Calculated properties

We ran DFT (r2SCAN) on Cd₃BeS₂Se₂ (R3m, rhombohedral) (biaxially strained by +1% in the (10-10) plane, cell otherwise fixed) and found that its average nearest-neighbor distance is 2.430 angstrom, its shortest bond length from Cd to its first coordination sphere is 2.535 angstrom and its longest center-to-vertex distance in the Cd coordination polyhedron is 2.649 angstrom.
We ran r2SCAN+D3(BJ) on In₂Mg (Cmmm, orthorhombic) and found that its DOS near E_F (about ±0.2 eV) is 0.371 states/eV per atom.